Relaxed structures from a DFT study of an N vacancy near the interface of Al2SiO5 on GaN(0001)

They can include metastable forms and reference structures, such as a clean host or a free molecule. Learned potentials proposed many of the starting structures, and made any amorphous part.

A periodic cell (Al60Ga150H8N149O152Si30, net moment 1 μB), relaxed in HSE06:
549
Lattice="11.037 11.47 0 -11.92 11.47 0 0.5053 -0.5656 23.5528" pbc="T T T"
N 4.939 6.299 0.016
N -8.339 12.398 0.04
N 0.462 1.661 0.067
N 2.688 3.971 0.083
N -3.422 5.543 0.081
N -1.219 7.835 0.055
N -4.255 8.601 0.055
N 7.23 8.6 0.057
N -10.489 10.133 0.052
N 0.988 10.132 0.052
N -2.106 10.869 0.084
N 9.375 10.867 0.087
N 3.137 12.367 0.06
N 0.02 13.129 0.071
N 2.247 15.42 0.103
N -3.86 17.027 0.09
N -1.643 19.313 0.078
Ga 3.518 7.491 0.474
Ga -3.468 12.196 0.499
Ga 8.008 12.185 0.506
Ga -6.544 12.973 0.505
Ga 4.934 12.951 0.507
Ga 3.189 19.003 0.541
Ga -0.805 2.998 0.644
Ga 1.394 5.29 0.614
Ga -1.62 5.997 0.606
Ga -4.795 6.82 0.63
Ga 0.559 8.329 0.642
Ga -5.639 9.835 0.567
Ga 5.835 9.815 0.578
Ga 2.809 10.525 0.632
Ga -8.666 10.558 0.599
Ga -4.357 15.205 0.554
Ga 7.119 15.193 0.551
Ga -7.429 16.002 0.607
Ga 4.06 15.977 0.588
Ga 0.974 16.761 0.641
Ga -2.056 17.475 0.626
Ga -5.242 18.3 0.641
Ga -2.553 9.076 0.722
Ga -11.815 11.378 0.725
Ga -0.339 11.375 0.725
Ga 1.798 13.647 0.703
Ga -9.683 13.669 0.691
Ga -1.24 14.469 0.654
Ga 0.141 19.798 0.666
Ga -2.989 20.549 0.733
N -3.886 3.735 2.519
N -7.862 7.562 2.538
N -5.634 9.891 2.532
N 5.872 9.884 2.534
N -3.448 12.16 2.482
N 8.033 12.159 2.487
N -6.526 12.944 2.487
N 4.955 12.905 2.488
N -4.323 15.216 2.522
N -0.791 2.981 2.59
N 4.505 4.587 2.579
N 1.416 5.286 2.565
N -1.661 6.035 2.564
N -4.761 6.811 2.586
N 0.556 8.33 2.573
N -2.533 9.096 2.638
N 2.801 10.534 2.591
N -8.718 10.624 2.56
N -11.818 11.383 2.641
N -0.336 11.368 2.641
N 1.861 13.632 2.626
N -9.621 13.677 2.615
N -1.229 14.444 2.599
N 4.068 15.962 2.558
N 0.991 16.755 2.591
N -2.09 17.508 2.581
N -5.178 18.291 2.591
N 0.126 19.801 2.597
N -2.959 20.573 2.647
Ga 1.968 7.079 3.092
Ga 0.533 1.71 3.248
Ga -2.567 2.469 3.175
Ga 2.754 4.017 3.194
Ga -0.34 4.771 3.211
Ga -3.439 5.523 3.179
Ga -6.536 6.285 3.174
Ga 4.943 6.419 3.223
Ga -1.203 7.807 3.227
Ga -4.325 8.596 3.204
Ga 7.174 8.6 3.217
Ga 4.154 9.23 3.238
Ga -7.399 9.342 3.179
Ga -10.47 10.117 3.24
Ga 1.016 10.097 3.239
Ga -2.125 10.893 3.223
Ga 9.358 10.902 3.231
Ga -5.208 11.671 3.17
Ga 6.28 11.658 3.178
Ga -8.275 12.404 3.198
Ga 3.216 12.352 3.207
Ga -3.012 13.938 3.178
Ga -6.096 14.741 3.169
Ga 5.388 14.691 3.167
Ga 2.313 15.449 3.198
Ga -0.774 16.232 3.219
Ga -3.87 16.995 3.191
Ga 1.447 18.527 3.237
Ga -1.639 19.286 3.239
Ga 0.089 13.161 3.255
N -2.548 2.468 5.132
N -3.429 5.525 5.138
N -6.53 6.289 5.133
N 1.908 7.073 5.097
N -7.403 9.352 5.143
N -5.198 11.656 5.131
N 6.288 11.655 5.14
N -2.994 13.935 5.133
N -6.083 14.706 5.125
N 5.395 14.698 5.126
N -3.865 16.997 5.148
N 0.544 1.7 5.193
N 2.751 3.992 5.15
N -0.328 4.766 5.154
N 4.962 6.292 5.175
N -1.202 7.827 5.171
N -4.318 8.595 5.156
N 7.169 8.599 5.169
N 4.087 9.364 5.197
N -10.484 10.123 5.186
N 0.995 10.122 5.184
N -2.112 10.891 5.168
N 9.372 10.894 5.175
N -8.285 12.405 5.156
N 3.196 12.397 5.162
N 0.099 13.163 5.199
N 2.306 15.455 5.156
N -0.771 16.227 5.164
N 1.432 18.531 5.182
N -1.644 19.3 5.184
Ga 0.103 -0.085 5.828
Ga 2.315 2.216 5.807
Ga -0.784 2.984 5.783
Ga -3.878 3.738 5.764
Ga 4.515 4.511 5.776
Ga 1.447 5.292 5.759
Ga -1.658 6.037 5.769
Ga -4.768 6.801 5.763
Ga 6.725 6.806 5.785
Ga -7.83 7.569 5.795
Ga 3.652 7.572 5.807
Ga 0.579 8.331 5.792
Ga -2.547 9.098 5.788
Ga 8.936 9.103 5.801
Ga -5.645 9.869 5.785
Ga 5.848 9.873 5.81
Ga -8.717 10.622 5.818
Ga 2.758 10.622 5.83
Ga -0.343 11.376 5.827
Ga -3.435 12.16 5.791
Ga 8.05 12.165 5.796
Ga -6.524 12.93 5.775
Ga 4.956 12.924 5.783
Ga 1.874 13.676 5.81
Ga -1.23 14.446 5.788
Ga -4.319 15.209 5.769
Ga 4.072 15.978 5.771
Ga 0.996 16.739 5.794
Ga -2.095 17.507 5.78
Ga 0.122 19.813 5.828
N -0.777 2.981 7.732
N -3.875 3.735 7.717
N 4.507 4.512 7.729
N 1.442 5.285 7.717
N -1.646 6.039 7.711
N -4.772 6.799 7.714
N 6.713 6.802 7.732
N -7.83 7.566 7.741
N -2.545 9.095 7.742
N -5.65 9.871 7.739
N -3.421 12.159 7.741
N 8.06 12.162 7.746
N -6.534 12.935 7.724
N 4.944 12.933 7.73
N -1.221 14.447 7.738
N -4.316 15.205 7.722
N 4.064 15.982 7.724
N 0.998 16.745 7.742
N -2.084 17.51 7.722
N 0.094 -0.092 7.793
N 2.309 2.209 7.776
N 3.647 7.565 7.75
N 0.576 8.354 7.755
N 8.937 9.098 7.754
N 5.837 9.873 7.76
N -8.726 10.619 7.783
N 2.749 10.618 7.794
N -0.351 11.374 7.791
N 1.867 13.674 7.78
N 0.131 19.83 7.78
Ga -0.318 4.765 8.34
Ga -3.425 5.536 8.3
Ga -1.197 7.825 8.345
Ga -5.202 11.668 8.341
Ga -3.863 17.004 8.311
Ga 0.528 1.701 8.387
Ga -2.537 2.479 8.37
Ga 2.752 4.012 8.381
Ga -6.531 6.282 8.395
Ga 4.949 6.282 8.399
Ga 1.892 7.06 8.384
Ga -4.321 8.582 8.354
Ga 7.163 8.584 8.372
Ga -7.405 9.33 8.423
Ga 4.074 9.331 8.428
Ga -2.128 10.869 8.417
Ga 9.355 10.873 8.423
Ga 6.281 11.672 8.351
Ga -8.276 12.397 8.405
Ga 3.202 12.395 8.412
Ga 0.085 13.166 8.389
Ga -2.981 13.945 8.371
Ga -6.095 14.719 8.362
Ga 5.384 14.72 8.36
Ga 2.314 15.475 8.389
Ga -0.763 16.23 8.355
Ga 1.452 18.529 8.386
Ga -1.64 19.296 8.363
Ga -10.484 10.141 8.468
Ga 0.991 10.133 8.462
N -3.402 5.548 10.226
N -3.842 17.016 10.236
N -2.524 2.496 10.331
N -0.306 4.758 10.294
N 1.896 7.056 10.316
N -1.167 7.813 10.284
N -4.334 8.57 10.294
N 7.148 8.571 10.311
N -5.207 11.698 10.265
N 6.274 11.701 10.274
N -2.968 13.962 10.332
N -6.102 14.737 10.309
N 5.376 14.738 10.307
N -0.749 16.225 10.305
N 1.456 18.525 10.318
N -1.609 19.283 10.299
N 0.508 1.696 10.352
N 2.74 4.009 10.353
N -6.537 6.259 10.355
N 4.943 6.259 10.359
N -7.406 9.3 10.377
N 4.074 9.3 10.382
N -2.168 10.861 10.397
N 9.313 10.863 10.402
N -8.277 12.389 10.375
N 3.201 12.389 10.381
N 0.065 13.164 10.354
N 2.301 15.476 10.358
N -10.498 10.174 10.483
N 0.978 10.171 10.478
Ga -3.877 3.796 10.848
Ga -1.644 6.041 10.837
Ga -2.085 17.51 10.849
Ga 2.291 2.208 10.879
Ga -4.757 6.778 10.88
Ga 6.722 6.777 10.887
Ga 0.582 8.324 10.935
Ga -5.631 9.885 10.893
Ga 5.847 9.887 10.901
Ga -6.513 12.939 10.935
Ga 4.965 12.941 10.938
Ga 1.848 13.676 10.883
Ga -4.319 15.264 10.853
Ga 0.143 19.795 10.94
Ga -0.773 3.011 10.967
Ga 4.5 4.508 11.037
Ga 1.432 5.303 10.952
Ga -2.564 9.018 10.987
Ga 8.917 9.022 11
Ga -0.433 11.408 11.039
Ga 11.048 11.412 11.042
Ga -3.479 12.187 10.956
Ga 8.003 12.191 10.96
Ga -1.216 14.477 10.972
Ga 4.059 15.978 11.039
Ga 0.993 16.772 10.955
Ga -7.839 7.522 11.105
Ga 3.639 7.522 11.105
Ga -8.661 10.596 11.107
Ga 2.815 10.594 11.106
H -2.442 8.657 12.473
H -2.875 20.138 12.486
O -5.476 10.343 12.606
O 6.002 10.347 12.614
O 2.237 2.091 12.742
O -3.905 3.831 12.697
O -1.685 5.671 12.683
O -4.629 6.406 12.666
O 0.951 8.189 12.745
O 1.792 13.564 12.744
O -4.345 15.299 12.701
O -2.125 17.142 12.694
O -5.07 17.875 12.673
O -3.575 12.558 12.826
O 7.905 12.563 12.829
O -6.462 13.294 12.796
O 5.014 13.297 12.798
O 0.514 19.659 12.751
O -0.393 0.384 12.895
O -0.369 3.163 12.874
O 4.158 4.161 12.91
O 1.178 5.458 12.852
O 3.557 7.073 12.881
O -8.189 10.464 12.878
O 3.288 10.459 12.878
O -0.835 11.852 12.894
O -0.813 14.632 12.878
O 3.715 15.634 12.912
O 0.74 16.928 12.856
O 3.118 18.545 12.882
Al -4.807 13.735 13.414
Al 6.67 13.738 13.413
Al 0.617 1.782 13.508
Al -0.344 4.836 13.481
Al -3.28 5.431 13.493
Al 0.173 13.251 13.51
Al -0.781 16.305 13.484
Al -3.722 16.901 13.498
Al -8.054 13.712 13.597
Al 3.422 13.714 13.599
Al 2.15 6.649 13.782
Al 1.711 18.123 13.784
Al -2.416 11.659 13.876
Al 9.063 11.664 13.88
O -3.334 10.095 13.993
O 8.144 10.099 14.001
Si -5.02 10.076 14.088
Si 6.459 10.08 14.095
Si 0.552 8.818 14.176
Si 0.113 20.289 14.182
Al -5.117 7.041 14.268
Al 6.363 7.043 14.274
Si 4.279 4.766 14.439
O -10.139 10.198 14.45
O 1.336 10.197 14.446
Si -8.61 10.806 14.377
Si 2.865 10.805 14.375
Si 3.836 16.237 14.441
O -0.983 8.88 14.474
O -1.422 20.356 14.478
O -3.345 7.036 14.603
O -5.523 8.646 14.611
O 5.956 8.648 14.617
O 3.009 12.373 14.646
O -3.785 18.509 14.608
O -8.462 12.374 14.65
O 5.556 5.606 14.831
Al -2.644 8.636 14.836
Al 8.837 8.639 14.84
O 5.118 17.074 14.829
O -2.71 4.484 14.866
O -3.16 15.957 14.874
O 2.949 5.504 15.092
O 1.157 7.536 15.065
O -4.799 13.868 15.088
O 6.672 13.876 15.086
O -7.822 14.723 15.128
O 3.651 14.725 15.13
O 2.511 16.982 15.097
O 0.716 19.006 15.07
O 0.784 1.715 15.18
O -5.432 11.176 15.163
O 6.046 11.18 15.168
O 0.337 13.191 15.182
O -0.286 5.255 15.257
O -0.727 16.724 15.261
O -2.203 12.225 15.457
O 9.277 12.231 15.46
O -7.92 10.288 15.834
O 3.556 10.29 15.833
Si -1.71 4.763 16.025
Si -2.152 16.233 16.027
Al 0.1 6.762 16.42
O -2.872 9.242 16.402
O 8.611 9.238 16.409
Al -0.337 18.23 16.428
Al 1.081 0.847 16.577
Al -6.301 11.089 16.645
Al 5.174 11.092 16.647
Al 0.635 12.315 16.574
Si -5.234 13.907 16.582
Si 6.236 13.904 16.58
Al -8.26 13.859 16.731
Al 3.203 13.869 16.737
O -6.596 12.983 16.838
O 4.871 12.985 16.835
O -1.376 3.383 16.86
O -10.696 10.599 16.886
O 0.776 10.6 16.879
O -1.816 14.847 16.851
O 1.747 3.515 16.968
Al 2.764 5.029 16.952
O -1.779 6.117 16.952
Al -2.427 12.817 17.008
Al 9.045 12.813 17.014
O 1.318 14.987 16.964
Al 2.333 16.511 16.962
O -2.22 17.585 16.958
O 6.157 15.349 17.235
O -5.325 15.355 17.228
O -9.214 12.461 17.3
O 2.258 12.462 17.301
O 1.466 6.187 17.4
O -0.306 8.165 17.379
Al -8.816 10.643 17.383
Al 2.661 10.648 17.381
O 1.024 17.657 17.416
O -0.75 19.635 17.381
O -4.133 13.089 17.543
O 7.332 13.072 17.533
Al 0.219 3.245 17.707
O 3.998 3.878 17.735
O 3.896 6.612 17.687
Al -0.216 14.719 17.695
O 3.56 15.35 17.742
O 3.448 18.073 17.7
O -4.77 6.768 17.752
O 6.711 6.771 17.754
Si -3.33 9.697 17.823
Si 8.145 9.695 17.827
O -4.94 10.134 17.772
O 6.535 10.126 17.771
O -0.176 1.391 17.877
O -0.618 12.864 17.876
Si 0.401 9.434 17.96
Si -0.038 20.902 17.964
Al -3.047 6.726 18.227
O -9.447 9.055 18.186
O 2.032 9.062 18.174
O -7.261 10.799 18.205
O 4.216 10.801 18.207
O -2.546 11.184 18.223
O 8.927 11.184 18.228
Al -3.485 18.199 18.228
Al 2.415 7.33 18.421
Si -6.163 6.887 18.532
Si 5.315 6.896 18.527
Al 1.972 18.793 18.453
Al 5.107 15.542 18.602
Al -6.376 15.55 18.595
O -3.025 8.438 18.802
O 8.453 8.438 18.811
O -0.17 4.079 19.18
Al -6.04 10.05 19.215
Al 5.439 10.057 19.222
O -0.227 10.2 19.199
Al -1.168 11.62 19.25
Al 10.309 11.618 19.25
O -0.608 15.568 19.155
O -0.672 21.668 19.2
O -2.649 5.299 19.265
O -6.514 8.296 19.275
O 4.966 8.3 19.282
O -3.085 16.78 19.277
Al -4.39 13.21 19.405
Al 7.083 13.186 19.395
O -2.329 2.528 19.453
O -2.763 14.016 19.477
O 5.36 5.583 19.555
O 5.74 14.273 19.648
O 4.925 17.044 19.558
Si -1.731 4.072 19.663
O -5.731 14.3 19.652
Si -2.154 15.56 19.667
O 2.057 6.968 20.021
O 6.637 11.535 19.98
O -4.827 11.56 19.987
O 1.623 18.421 20.054
O -0.801 0.893 20.903
O -1.241 12.37 20.902
O -6.136 10.015 21.075
O 5.336 10.01 21.093
O 1.408 2.555 21.317
O -1.379 3.799 21.291
O 2.305 4.711 21.27
O -2.106 7.309 21.299
O -10.186 11.088 21.316
O 1.287 11.089 21.318
O 7.208 13.434 21.347
O 0.967 14.034 21.329
O -1.79 15.289 21.295
O 1.876 16.19 21.331
O -2.537 18.767 21.321
O 0.253 6.012 21.432
O -5.14 7.485 21.359
O 6.332 7.49 21.368
O -8.562 9.033 21.377
O 2.92 9.04 21.377
O -3.458 9.841 21.354
O 8.022 9.835 21.352
O -4.27 13.468 21.36
O -7.323 14.076 21.423
O 4.154 14.073 21.427
Al -2.056 2.128 21.538
Al -5.828 5.865 21.518
Al 5.636 5.878 21.505
Si 2.371 6.34 21.456
O 4.018 6.669 21.514
Al -6.88 8.43 21.541
Al 4.59 8.426 21.538
O 0.231 8.634 21.466
Si -4.736 10.794 21.484
Si 6.741 10.784 21.49
Al -2.491 13.619 21.533
Si -5.698 14.41 21.531
Si 5.783 14.392 21.521
O 6.231 15.936 21.509
O -5.263 15.958 21.531
O -0.148 17.499 21.492
Si 1.959 17.821 21.505
O 3.595 18.144 21.514
O -0.217 20.114 21.469
Al 0.441 4.218 21.556
Al 0.019 15.7 21.601
Al -3.566 8.129 21.711
Al 7.917 8.123 21.715
Al 0.822 0.982 21.766
Al 3.037 3.204 21.791
Si -9.967 9.585 21.832
Si 1.512 9.585 21.831
Al 0.38 12.456 21.768
Al 2.599 14.668 21.811
Si -0.62 7.305 21.852
Si -1.051 18.783 21.877
H -2.96 4.987 22.616
H -1.594 10.225 22.62
H 9.885 10.222 22.623
H -7.882 11.836 22.574
H 3.586 11.787 22.595
H -3.39 16.478 22.625
N 2.224 6.508 23.291
N -4.752 11.131 23.256
N 6.723 11.11 23.262
N -2.025 1.92 23.433
N -2.461 13.404 23.433
N 5.862 14.147 23.425
N -5.622 14.173 23.438
N 1.867 17.988 23.382
N 0.192 4.161 23.502
N -6.015 5.709 23.54
N -6.856 8.739 23.504
N 4.607 8.701 23.533
N -0.236 15.639 23.533
